First-principles data

Within r2SCAN+D3(BJ), Hf₂VSnSe₈ in P2/m (remark: not the ground state; doubtful) is found to have a density of states within about 0.4 eV of the Fermi level of 0.297 states/eV per atom. Within rVV10, neutral Pt on the Hf site in HfZrPtSe₆ in P3m1 (36 atoms per supercell) is found to have a density of states within about 0.4 eV of the Fermi level of 0.192 states/eV per atom.